Simulation summary

Crystal; Symmetry; System; Theory; Result
tetragonal Ag₂CuSbS₄; I4̄2m; -; hybrid DFT (HSE06); calculated band gap 0.67 eV
ZrMo2O8; P-3m1; -; r²SCAN+rVV10; net magnetic moment 0.00 μB per atom
hexagonal Hf₉Mo₄Co; P6₃/mmc; -; r²SCAN+rVV10; formation energy -0.15 eV per atom
Sc2Hf3N4; P-3m1; dilute Sr solute; DFT (r2SCAN); "heat of solution of Sr 2.97 eV; heat of solution of Sr at saturation 2.97 eV; change of volume by one atom of Sr 11.1 Å³"
tetragonal MgZnSn₂As₄; I4̄; -; r²SCAN+rVV10; "density 4.98 g/cm³; energy above competing phases 8 meV/atom; cohesive energy 3.15 eV/atom"
Hg5Te4Se; I-4; -; r²SCAN+rVV10; "density 7.89 g/cm³; energy above competing phases 8 meV/atom; cohesive energy 1.81 eV/atom; states at Fermi level 0.01 per eV per atom"
tetragonal GaAlSb₂; P4̄m2; cobalt interstitial; r²SCAN+rVV10, against HSE06's band edges; "defect's donor level, below the conduction-band bottom 0.51 eV; defect's deepest level, from the nearer band edge 0.51 eV"
orthorhombic ThNi₅Si₃ (0 2 1); Cmcm; non-spin-polarized; DFT (r2SCAN); surface energy 2.06 J/m²
monoclinic Ba₂Cu₂ThTe₅; C2/m; -; r²SCAN+rVV10; volume 31.7 Å³ per atom
cubic Mg₂₄Ni₇MnO₃₂; Pm3̄m; -; r²SCAN+U; "shear modulus 128 GPa; Young's modulus 309 GPa"
orthorhombic Sc₃MgC₄; Immm; -; DFT (r2SCAN); net magnetic moment 0.00 μB per atom
Li2HgHfF8; I-4; (112) surface; DFT (r2SCAN); surface energy 0.49 J/m²
cubic Ti₄FeNi; F4̄3m; -; DFT (r2SCAN); "density 5.63 g/cm³; energy above competing phases 8 meV/atom; cohesive energy 4.88 eV/atom; states at Fermi level 0.55 per eV per atom"
hexagonal antiperovskite Ba₃SbN; P6₃/mmc; -; the study of doping limits (r²SCAN, against HSE06's band edges); "p-type doping limit above the valence-band top 0.28 eV; n-type doping limit below the conduction-band bottom -0.30 eV"
rhombohedral Ti₃NbC₂ (011̄5); R3̄m; -; DFT (r2SCAN); surface energy 2.25 J/m²
tetragonal Ag₈BiCd₁₆Al₇S₃₂; I4̄2m; -; r²SCANh; formation energy -0.84 eV per atom
orthorhombic Ba₂Pd₈As (1 3 1); Amm2; -; DFT (r2SCAN); surface energy 1.10 J/m²
Zr6ON2; Pnnm; (010) surface; DFT (r2SCAN); surface energy 2.37 J/m²
Lu7Y8RuO16(O2)8; Cm; (120) surface; DFT (r2SCAN); surface energy 0.94 J/m²
Mg8Cd7ZnSe8S8; Cm; -; HSEsol; "calculated band gap with spin-orbit coupling 2.30 eV; density 4.06 g/cm³; energy above competing phases 60 meV/atom"
orthorhombic CsLaCdTe₃; Cmcm; -; G0W0 with spin-orbit coupling; calculated band gap 2.63 eV
triclinic Zr₇SiO₁₆; P1; -; DFT (r2SCAN); volume 11.4 Å³ per atom
orthorhombic K₂Ag₂GeS₄; Fddd; -; r²SCANh; net magnetic moment 0.00 μB per atom
CuHg2GaS4; Cm; (010) surface; DFT (r2SCAN); surface energy 0.21 J/m²